## low-cristobalite SiO2(101) (single-silanol coverage: 4.9 nm⁻²), band of the symmetric C-H stretch of CH3 bonded to Si (3 modes per cell) at the reacting site before the step O-SiMe3* + SiCl4 → O-SiCl3* + SiMe3Cl (earlier: SiMe3(NMe2) binds at O-H and loses NMe2 as HNMe2), 1.6 nm² cell
r²SCAN+rVV10 results
average length of the stretching bonds: 1.095 Å
longitudinal Cartesian force constant between the bonded atoms: 30.0 eV/Å²

## amorphous InGaZnO4 surface with 6.9 OH groups per nm², band of the antisymmetric Zn-O stretch of O bonded to Al and two Zn (mixed with the skeletal bend at Al bonded to two Cl and two O; one mode per cell) at the reacting site before the step O-AlCl2* + H2O → O-AlCl(OH)* + HCl (earlier: AlCl3 monomer binds at O-H and loses Cl as HCl), 1.2 nm² cell
PBEsol results
remark: one small patch, and a learned potential made the glass
average length of the stretching bonds: 1.937 Å

## hydroxylated (-111)-oriented monoclinic HfO2 surface with 2.3 × 10¹⁴ terminal and 2.3 × 10¹⁴ bridging OH per cm², band of the O-H stretch of OH bonded to Hf (one mode per cell) at the reacting site before the step O-H* + O-MoO2Cl* → (O)2MoO2* + HCl (earlier: MoO2Cl2 binds at O-H and loses Cl as HCl), 1.3 nm² cell
r²SCAN+rVV10 results
remark: other bonds also changed, which the equation doesn't show
average length of the stretching bonds: 0.961 Å
longitudinal Cartesian force constant between the bonded atoms: 49.8 eV/Å²